Simulation summary

We ran r2SCAN+rVV10 on a single Re adatom on Mo(110) and found that its adatom–Mo bond length (shortest) at the most stable site is 2.37 angstrom, its height h at the preferred adsorption site, above the top atom of the clean surface is 1.77 angstrom, its Bader charge at the preferred adsorption site is -0.56 e and its absolute Hirshfeld spin moment of the adatom at its most stable site is 0.00 μ_B.

When an isolated Sb adatom on clean β-Mo2N(001) is calculated with rev-vdW-DF2, the adatom–Mo bond length (shortest) at the most stable site is 2.82 angstrom, the height h at the preferred adsorption site, above the top atom of the clean surface is 1.66 angstrom, the Bader charge at the preferred adsorption site is -0.35 e and the absolute Hirshfeld spin moment of the adatom at its most stable site is 0.00 μ_B.